Simulation summary

Crystal, Symmetry, Case, Method, Remark, Result
Ba3P4Si2, C2/c, positive charge carriers (holes), r²SCAN+SOC, "The undoped crystal's own electrons and holes change the coefficient by 10 μV/K or more up to 10¹⁹ per cm³ at 900 K, and the second set's often at heavier doping and lower temperature too. Those values, of which some even have their sign reversed, hang on the gap, and on giving electrons and holes the same relaxation time. r2SCAN usually makes a gap too narrow. HSE06 gives these bands a gap of 1.24 eV", S at carrier concentration 1e+18 cm⁻³ and T = 300 K 584 μV K⁻¹; S at carrier concentration 1e+19 cm⁻³ and T = 300 K 386 μV K⁻¹; S at carrier concentration 1e+20 cm⁻³ and T = 300 K 200 μV K⁻¹; S at carrier concentration 1e+21 cm⁻³ and T = 300 K 59 μV K⁻¹
M-YTaO4, C2/c, -, r2SCAN, -, static ε_r 18.7